Computed values

Crystal, Symmetry, Theory, Relative total energy (Cm phase taken as zero) [meV per atom]
ordered ZnS0.5Se0.5, "P-4m2, No. 115", MACE-MPA-0 (machine-learned potential), -2.35